Calculated properties

According to TASK, V_O near the interface of amorphous HfO2 deposited on monolayer WS2 (a-HfO2 side, 2.1 Å from interface 1, site with 3 Hf nearest neighbors) (remark: one site in one model; shallow levels aren't counted; a lower structure may be missing) has a stable charge across the gap of monolayer WS2 of 2 e.